Calculated properties

CuAsPCl (P3m1) was studied in HSE06 hybrid DFT, where its calculated E$_{gap}$ equals 0.9 eV. Zn3O2Se (Imm2) was studied in DFT (PBE), where its formation energy from the elements equals -1.1 eV per atom.